Computed values

[r2SCAN] AlNi6Zr in P4/mmm: a-axis lattice constant = 3.665 Å, lattice parameter c = 7.067 Å, calculated density = 8.230 g/cm^3, mean nearest-neighbour (NN) spacing = 2.499 Å